Simulation summary

- methyl-functionalized amorphous SiO2 (model of SiOCH) with 2.8 Si-CH3/nm² and 1.4 OH/nm², tricarbonyl(1,3-cyclohexadiene)ruthenium adsorbed on a full inhibitor layer of acetic acid (bound by AcOH + OH* → C2H3O2* + H2O; 0.7 per nm²), 1.45 nm² periodic slab model: rev-vdW-DF2//r2SCAN+rVV10 (remark: not checked against measurements; one patch of a glass that a learned potential made; the slab may have a lower form) molecular E_ads, negative for exothermic adsorption -0.50 eV
- clean Cu(111) surface, HfI4 adsorbed on a full inhibitor layer of acetic acid (bound by AcOH → C2H3O2* + ½ H2; 6.7 per nm²), 1.48 nm² periodic slab model: r2SCAN+rVV10 (remark: not checked against measurements) molecular E_ads, negative for exothermic adsorption -0.45 eV
- clean W(110) surface, octylphosphonic acid adsorbed, 1.48 nm² periodic slab model: r2SCAN+rVV10 (remark: crowded by its periodic images) molecular E_ads, negative for exothermic adsorption -2.48 eV
- w-CoO(0001) with a bridging OH density of 5.7 × 10¹⁴ cm⁻² (Co native oxide model), Mo(CO)6 adsorbed, 1.40 nm² periodic slab model: rev-vdW-DF2//r2SCAN+rVV10 (remark: not checked against measurements; this method nearly closes the oxide's gap) molecular E_ads, negative for exothermic adsorption -0.37 eV
- amorphous Si3N4 surface with 4.3 NH2 nm⁻² and 4.3 NH nm⁻², (ethylcyclopentadienyl)(pyrrolyl)ruthenium adsorbed, 1.16 nm² periodic slab model: optB88-vdW//r2SCAN+rVV10 (remark: not checked against measurements; one patch of a glass that a learned potential made; the slab has a lower form) molecular E_ads, negative for exothermic adsorption -1.13 eV
- bare WC(0001), ending in W, bis(ethylcyclopentadienyl)ruthenium adsorbed, 0.88 nm² periodic slab model: optB88-vdW//r2SCAN+rVV10 (remark: not checked against measurements; crowded by its periodic images; the adsorbed molecule has a nearly broken bond) molecular E_ads, negative for exothermic adsorption -2.89 eV
- Cu2O(100) with 5.6 bridging OH per 100 Å² (model for the native oxide on copper), bis(ethylcyclopentadienyl)ruthenium adsorbed on a full inhibitor layer of ethanol (bound by EtOH + OH* → C2H5O* + H2O; 5.6 per nm²), 1.43 nm² periodic slab model: r2SCAN+rVV10 (remark: not checked against measurements) molecular E_ads, negative for exothermic adsorption -0.56 eV
- clean TiN(100), bis(ethylcyclopentadienyl)ruthenium adsorbed on a full inhibitor layer of benzenethiol (bound by PhSH → C6H5S* + ½ H2; 2.8 per nm²), 1.78 nm² periodic slab model: rev-vdW-DF2//r2SCAN+rVV10 (remark: not checked against measurements) molecular E_ads, negative for exothermic adsorption -0.72 eV
- HfO2 (amorphous, bare surface), aniline adsorbed, 1.19 nm² periodic slab model: rev-vdW-DF2//r2SCAN+rVV10 (remark: this method missed its lab check on desorption; one patch of a glass that a learned potential made) molecular E_ads, negative for exothermic adsorption -1.85 eV
- clean Mo(110) surface, diethylzinc adsorbed on a full inhibitor layer of (dimethylamino)trimethylsilane (bound by SiMe3(NMe2) → SiC5H14N* + ½ H2; 2.0 per nm²), 1.54 nm² periodic slab model: r2SCAN+rVV10 (remark: not checked against measurements; the adsorbed precursor has a lower state, perhaps behind a barrier; the inhibitors move aside, over an unknown barrier) molecular E_ads, negative for exothermic adsorption -1.30 eV
- amorphous Ta2O5 with 4.7×10¹⁴ OH/cm², tricarbonyl(trimethylenemethane)ruthenium adsorbed, 1.27 nm² periodic slab model: ωB97M-V//r2SCAN+rVV10 (remark: not checked against measurements; one patch of a glass that a learned potential made; the slab has a lower form) molecular E_ads, negative for exothermic adsorption -1.04 eV
- amorphous Al2O3 with 7.2 OH per nm², MoO2Cl2 adsorbed on a full inhibitor layer of CF3COOH (bound by CF3COOH + OH* → C2O2F3* + H2O; 3.6 per nm²), 1.11 nm² cell: rev-vdW-DF2//r2SCAN+rVV10 (remark: not checked against measurements; one patch of a glass that a learned potential made; the slab has a lower form) molecular E_ads, negative for exothermic adsorption -0.49 eV
- clean Ru(0001) surface, tricarbonyl(trimethylenemethane)ruthenium adsorbed on a full inhibitor layer of butanethiol (bound by BuSH → C4H9S* + ½ H2; 5.7 per nm²), less one molecule per cell,, 1.57 nm² periodic slab model: r2SCAN+rVV10 (remark: not checked against measurements; the adsorbed precursor has a lower state, perhaps behind a barrier) molecular E_ads, negative for exothermic adsorption -0.52 eV
- amorphous TiO2 with 4.1×10¹⁴ OH/cm², HfCl4 adsorbed on a full inhibitor layer of acetylacetone (enol) (bound by Hacac + OH* → C5H7O2* + H2O; 2.0 per nm²), 1.46 nm² periodic slab model: optB88-vdW//r2SCAN+rVV10 (remark: not checked against measurements; one patch of a glass that a learned potential made) molecular E_ads, negative for exothermic adsorption -1.92 eV
- bare C54-TiSi2(001), bis(cyclopentadienyl)dimethylhafnium adsorbed, 1.57 nm² cell: rev-vdW-DF2//r2SCAN+rVV10 (remark: not checked against measurements; a lower, reacted state exists; the slab has a lower form) molecular E_ads, negative for exothermic adsorption -1.35 eV
- Si(100)-2×1:Cl, with a single Cl on every dimer atom, SiHCl3 adsorbed, 1.18 nm² periodic slab model: optB88-vdW//r2SCAN+rVV10 (remark: not checked against measurements) molecular E_ads, negative for exothermic adsorption -0.38 eV
- clean Co(0001) surface, H2O adsorbed on a full inhibitor layer of aniline (bound by aniline → C6H6N* + ½ H2; 2.0 per nm²), 1.47 nm² periodic slab model: r2SCAN+rVV10 (remark: this method missed its lab check on layers' densities and losses; includes a rearrangement of the surface) molecular E_ads, negative for exothermic adsorption -0.82 eV
- Si0.5Ge0.5(100)-(2×1), with one H on each dimer atom, SiH4 adsorbed, 1.22 nm² cell: ωB97M-V//r2SCAN+rVV10 (remark: not checked against measurements; one random arrangement of the alloy) molecular E_ads, negative for exothermic adsorption -0.28 eV